DFT results

According to HSE06 ΔSCF on r2SCAN geometries, a Ga atom (with a share of the trapped electrons; neighbours O at 1.87, 1.91 and 1.91 Å; nearest metal In at 2.88 Å; 1.59 Å from the defect) at an O vacancy (charge 0; the missing O was bonded to 2 In, 1 Ga and 1 Zn; nearest metals Ga at 1.6 Å, In at 1.9 Å, Zn at 2.0 Å, In at 2.3 Å and In at 3.6 Å) in InGaZnO₄ (amorphous, quench rate = 270 K/ps) (remark: not checked against measurements; a learned potential made the glass) has an EB(Ga 2p) − ⟨EB(Ga 2p, defect-free film)⟩ of -0.63 eV. At the HSE06 ΔSCF on r2SCAN geometries level, a Ga atom (with a share of the trapped electrons; neighbours O at 1.97, 1.99, 1.99, 2.11 and 2.24 Å; nearest metal Ga at 2.67 Å; 1.61 Å from the defect) at an O vacancy (charge 0; the missing O was bonded to 3 Ga; nearest metals Ga at 1.5 Å, Ga at 1.6 Å, Ga at 2.2 Å, Ga at 3.4 Å and Ga at 3.5 Å) in amorphous-phase Ga₂O₃ (remark: not checked against measurements; a learned potential made the glass) shows an EB(Ga 2p) − ⟨EB(Ga 2p, defect-free film)⟩ of -0.71 eV.